{"compound": "initially bare tetragonal SrTiO3(001), TiO2-ended, after replacing 0.8 O per nm² by S", "system": "surface unit cell of 1.21 nm²", "method": "r2SCAN+rVV10", "remark": "a rebuilt layer, which a real surface needn't reach", "d_S-Ti (avg.), added S bound to 2 Ti [Å]": 2.376}